DFT results

[HSE06 ΔSCF on r²SCAN+rVV10 geometries] hydroxylated (0001) surface of α-Al₂O₃ with a bridging OH density of 15.3 nm⁻², C atom (in C13H17HfO; bonded to 3 C) of the adsorbed product of the step O-H* + Hf(MeCp)2Me(OMe) → O-Hf(MeCp)2(OMe)* + CH4, adsorbate coverage of 0.73 per nm² (remark: its lab check passed, but had no case like this; the product may have lower forms): C 1s core ionization energy (relative to the vacuum level of the surface with no adsorbate, calibrated using one experimental peak) = 287.33 eV
[r²SCAN ΔSCF on r²SCAN+rVV10 geometries] α-cristobalite SiO2(101) with 4.9 single silanols per nm², C atom (in C4H13MoN2; bonded to 3 H and N; 2.5 Å above the adsorbate-free surface's top heavy atom; one of 2 alike) of the adsorbed product of the step O-Mo(NMe2)3* → O-MoH(NMe2)2* + MeN=CH2 (earlier: Mo(NMe2)4 binds at O-H and loses NMe2 as HNMe2), coverage 0.61 per nm² (remark: its lab check passed, but had no case like this; not fully relaxed in its magnetic state; the product may have lower forms): C 1s core ionization energy (relative to the vacuum level of the surface with no adsorbate, calibrated using one experimental peak) = 291.53 eV
[r²SCAN ΔSCF on r²SCAN+rVV10 geometries] aminated monoclinic HfO2(001), with 3.8 bridging NH2 and 3.8 bridging OH per nm², C atom (bonded to H and 2 C; one of 5 alike) of intact adsorbed aniline, coverage 0.95 per nm² (remark: its lab check passed, but had no case like this; the surface is metastable, as it has a lower form): C 1s core ionization energy (relative to the vacuum level of the surface with no adsorbate, calibrated using one experimental peak) = 289.44 eV
[r²SCAN ΔSCF on r²SCAN+rVV10 geometries] H-covered Si(100)-p(2×1) with all dimers doubly occupied (one H per dimer Si), C atom (in C3H7O; bonded to H, O and 2 C) of reacted acetone (turned into C3H7O (with H from the slab, on Si)), adsorbate coverage of 0.85 per nm² (remark: other products may be lower): C 1s core ionization energy (relative to the vacuum level of the surface with no adsorbate, calibrated using one experimental peak) = 290.95 eV
[r²SCAN ΔSCF on r²SCAN+rVV10 geometries] amorphous InGaZnO₄ with 6.9 OH groups/nm², C atom (bonded to 2 H, C and Ga; one of 3 alike) of intact adsorbed GaEt3, adsorbate coverage of 0.86 per nm² (remark: its lab check passed, but had no case like this; one small patch, and a learned potential made the glass; the surface is metastable, as it has a lower form): C 1s core ionization energy (relative to the vacuum level of the surface with no adsorbate, calibrated using one experimental peak) = 288.15 eV
[RPBE ΔSCF on r²SCAN+rVV10 geometries] bare RuAl(110), C atom (bonded to H and 2 C; one of 2 alike) of intact adsorbed NiCp2, coverage 1.00 per nm² (remark: its lab check passed, but had no case like this; partly dissociated, with a bond stretched by over 18%): Fermi-referenced C 1s XPS binding energy calibrated to a single measured peak = 283.75 eV
[HSE06 ΔSCF on r²SCAN+rVV10 geometries] gaseous bis(tert-butylimido)bis(dimethylamido)molybdenum (Mo(NtBu)2(NMe2)2), C atom (bonded to 3 H and N; one of 4 alike), isolated molecule (remark: its lab check passed, but lacked some of these elements): C 1s ionization potential (IP, relative to vacuum, aligned to one experimental line) = 290.78 eV, C 1s core-level shift with respect to C bound to 4 H atoms in gaseous CH₄ = -0.06 eV
[r²SCAN ΔSCF on r²SCAN+rVV10 geometries] (2×2)-O/Ru(0001) (0.25 ML, hcp hollow), C atom (bonded to 3 H and N; 1.5 Å above the adsorbate-free surface's top heavy atom) of intact adsorbed Sn(NMe2)4, adsorbate coverage of 0.99 per nm² (remark: its lab check passed, but had no case like this; at best metastable, as a reacted form is lower; a bond of the surface opens): Fermi-referenced C 1s XPS binding energy calibrated to a single measured peak = 284.67 eV
[r²SCAN ΔSCF on r²SCAN+rVV10 geometries] pristine Ir(111), C atom (bonded to H, 2 C and Mg; one of 4 alike) of intact adsorbed MgCp2, adsorbate coverage of 0.98 per nm² (remark: its lab check passed, but had no case like this; partly dissociated, with a bond stretched by over 18%; a charge-transfer final state, so the main line may lie higher): Fermi-referenced C 1s XPS binding energy calibrated to a single measured peak = 284.25 eV
[r²SCAN ΔSCF on r²SCAN+rVV10 geometries] Mo(110) with one threefold-site O atom per two top-layer Mo atoms (2×1 periodicity), C atom (bonded to H and 2 C, and to 2 Mo of the surface) of intact adsorbed (benzene)(1,3-cyclohexadiene)ruthenium, adsorbate coverage of 0.89 per nm² (remark: its lab check passed, but had no case like this; partly dissociated, with a bond stretched by over 18%; at best metastable, as a reacted form is lower): Fermi-referenced C 1s XPS binding energy calibrated to a single measured peak = 284.06 eV